LaFe intermetallic (space group R-3m, rhombohedral), (11-20) facet, 3.9 Å film by DFT-HSE06 (remark: doubtful) → workfunction 2.8 eV
VWAl (space group P3m1), (11-20) surface, 6.5 Å film by MS0 → workfunction 4.6 eV
(100)-oriented tetragonal MoGe2 surface, 4.9 Å film by DFT-r2SCAN → workfunction 4.8 eV
MgLaPt4Al2 (space group R-3m), (11-20) surface, 4.3 Å film by r2SCAN+rVV10 → workfunction 4.2 eV
Ba3RuN3 (space group P63/m), (0001) surface, 5.5 Å film by r2SCAN+SOC → workfunction 2.2 eV
BiSbTe3, neutral tellurium on the bismuth site in a sheet, 20-atom cell by DFT-r2SCAN (remark: doubtful) → workfunction 4.9 eV
La2Ni2Ga intermetallic (space group C2/c, monoclinic), (010) facet, 5.5 Å film by vdW-DF-C09 → workfunction 1.9 eV
Mg5CdS6, (010) film, about 11 Å thick ({110} on the underlying cubic axes), with Te for the outermost S by DFT-PBEsol → workfunction 3.9 eV
ZrTi2Pt3Si3 (space group P3m1), (11-20) surface, 6.3 Å film by WC → workfunction 3.8 eV
zirconium titanium carbide (Zr2TiC2) (space group C2/m, monoclinic), (010) facet, 9.3 Å film by DFT-r2SCAN → workfunction 3.6 eV
Ni4InSb (space group Cmcm), (110) surface, 10.9 Å film by vdW-DF-C09 → workfunction 4.3 eV
copper iridium sulfide (CuIrS2), thin film exposing the (11-20) face, about 14 Å thick (on the ordered crystal's own axes), with Ti for the outermost Ir by DFT-PBEsol → workfunction 4.5 eV
platinum palladium germanide (Pt2PdGe4) (space group R-3m, rhombohedral), (11-20) facet, 9.9 Å film by DFT-PBEsol → workfunction 4.7 eV
Hf6GaSb2 (space group P-62m), (10-10) surface, 13.0 Å film by DFT-PBEsol → workfunction 3.9 eV
titanium silicide (Ti5Si) (space group Cmmm, orthorhombic), (100) facet, 9.8 Å film by vdW-DF-cx → workfunction 3.4 eV
CaPt2Ga2 intermetallic (space group I4/mmm, tetragonal), (100) facet, 8.2 Å film by optB88-vdW → workfunction 4.0 eV